Cr-doped monoclinic Hf$_{0.5}$Zr$_{0.5}$O$_2$ (P21/c) with Cr on 12.5% of cation sites and charge-compensating vacancies on 3.12% of O sites, cell and ions relaxed to zero stress, single Hf$_{14}$Zr$_{14}$Cr$_4$O$_{62}$ SQS cell | DFT (r2SCAN) (remark: not checked against measurements) | theoretical E$_{gap}$ (counting any defect levels): 1.98 eV
Cl substituting for Co at the Σ9 (221)[1-10] symmetric tilt grain boundary in fluorite CoSi2, 0.79 solute atoms per nm² | DFT (PBEsol) (remark: not checked against measurements) | energy of segregation from the same kind of site in bulk CoSi$_2$ to the most stable site (negative if bound): -0.22 eV
[GaCl$_5$]²⁻ anion in water, TBP geometry, singlet | ωB97M-V/SMD//B3LYP-D4 with 12 explicit outer waters (remark: a species often fell apart among outer waters) | net intrinsic atomic orbital charge of the outer-sphere water molecules: -0.38 e
Si, C-N pair (C$_{\mathrm{Si}}$–N$_{\mathrm{Si}}$), charge 0, spin 1/2, about C3v symmetry, nucleus: Si with 1 C at 1.90 Å and 3 Si at 2.38 to 2.41 Å, 1.9 Å from the atom with the most spin, mean of 3 alike | hybrid DFT (HSE06) (remark: sensitive to the k-mesh; rough, as it's sensitive to the k-mesh; the isotropic part lacks core polarization) | ²⁹Si principal hyperfine coupling constant (smallest in magnitude): 33.6 MHz | ²⁹Si principal hyperfine coupling constant (intermediate in magnitude): 34.4 MHz | ²⁹Si A-tensor eigenvalue of greatest magnitude: 36.4 MHz